ZrAg5 (P4/mmm), (110) surface, 4.1 Å film by PET-MAD-S 1.6 (machine-learned potential) -> E_surf 1.23 J/m^2
Cs2RbFeF6 (Fm-3m), (110) surface, 13.0 Å film by PBEsol -> E_surf 0.27 J/m^2
(001)-oriented Ti₂Sn surface (Cmcm, No. 63), slab thickness = 6.6 Å by r2SCAN+D3(BJ) -> E_surf 2.06 J/m^2
(11-20)-oriented Sc₃HfC₂Sb₂ surface (P3m1, No. 156), slab thickness = 5.1 Å by PBEsol -> E_surf 1.79 J/m^2